DFT results

- Hf2TaAg (space group Ama2): PET-OMAD-S (machine-learned potential) formation energy 0.13 eV/atom
- cubic BiSn4In4Sb3 (space group P-43m, #215): DFT-HSE06 (remark: doubtful: it includes the strain energy of another functional's geometry) formation energy 0.17 eV/atom
- orthorhombic Y2Ge5 (space group Pmmn, #59): vdW-DF3-opt1 (remark: doubtful: it includes the strain energy of another functional's geometry) formation energy -0.60 eV/atom
- HgZn7S7Te (space group Pm): MACE-MPA-0 (machine-learned potential) formation energy -0.66 eV/atom
- orthorhombic Ni2Co (space group Immm, #71): DFT-PBEsol formation energy -0.02 eV/atom
- Ti6C5 (space group C2/m): DFT-r2SCAN formation energy -1.04 eV/atom
- triclinic InCu4Pd7 (space group P-1, #2): DFT-PBEsol formation energy -0.18 eV/atom
- hexagonal PbSi4O9 (space group P-6c2, #188): BEEF-vdW (remark: doubtful: it includes the strain energy of another functional's geometry) formation energy -2.56 eV/atom
- tetragonal MoW2ZrN2 (space group P4mm, #99): optPBE-vdW (remark: doubtful: it includes the strain energy of another functional's geometry) formation energy -0.20 eV/atom
- orthorhombic Sn3Co2Fe2Cu2Ge (space group Pmm2, #25): PET-OMat-S (machine-learned potential) formation energy -0.01 eV/atom
- cubic Rh5AgSe8 (space group F-43m, #216): DFT-HSE06 formation energy -0.52 eV/atom
- rhombohedral Al3Sc4N7 (space group R3m, #160): DFT-r2SCAN formation energy -1.79 eV/atom
- trigonal Sc2CF2 (space group P-3m1, #164), two-dimensional (2D) nanosheet, 1 layer: rVV10 formation energy -2.52 eV/atom
- monoclinic Ta2PdS4Te2 (space group C2/m, #12): rev-vdW-DF2 formation energy -0.78 eV/atom
- orthorhombic Cu2AuPd2 (space group Cmcm, #63): DFT-r2SCAN formation energy -0.14 eV/atom
- FeRu5Sn6 (space group C2/m): DFT-PBEsol formation energy -0.04 eV/atom
- orthorhombic SnIn (space group Pmmn, #59): DFT-PBEsol formation energy 0.00 eV/atom
- monoclinic Ni4Hf8As3P (space group Cm, #8): OFR2 (remark: doubtful: it includes the strain energy of another functional's geometry) formation energy -0.88 eV/atom
- monoclinic Au3GaY4 (space group Cm, #8): PET-OMAD-S (machine-learned potential) formation energy -0.83 eV/atom
- monoclinic Nb2TeS2 (space group Cm, #8): DFT-PBEsol formation energy -0.92 eV/atom
- orthorhombic Ir5Sc6 (space group Immm, #71): BEEF-vdW formation energy -0.96 eV/atom
- Ni3Pt (space group P63/mmc): DFT-PBEsol formation energy -0.04 eV/atom
- La2Ni3PtSi2Ge2 (space group I212121): DFT-HSE06 formation energy -0.87 eV/atom
- cubic Co12Nb3Ta (space group Im-3m, #229): MS1 (remark: doubtful: it includes the strain energy of another functional's geometry) formation energy -0.20 eV/atom
- orthorhombic TaYN2O (space group Pnma, #62): TM (remark: doubtful: it includes the strain energy of another functional's geometry) formation energy -2.02 eV/atom
- W3GeSi5 (space group Fmm2): MS-B86bl (remark: doubtful: it includes the strain energy of another functional's geometry) formation energy -0.24 eV/atom
- SrAuP (space group I41md): DFT-PBEsol formation energy -0.91 eV/atom
- Ca6AuSb2 (space group P-62m): r²SCAN+SOC (remark: doubtful: it includes the strain energy of another functional's geometry) formation energy -0.91 eV/atom
- CaTi2Ga4 (space group I4/mmm): PET-OMat-S (machine-learned potential) formation energy -0.45 eV/atom
- hexagonal GaTa4C3 (space group P6_3/mmc, #194): PET-MAD-S 1.6 (machine-learned potential) formation energy -0.69 eV/atom
- monoclinic Ni2CoTiSi2 (space group P2_1/m, #11): mBEEF (remark: doubtful: it includes the strain energy of another functional's geometry) formation energy -0.62 eV/atom
- tetragonal La5PSb4 (space group I4/mmm, #139): DFT (LDA) (remark: doubtful: it includes the strain energy of another functional's geometry) formation energy -1.28 eV/atom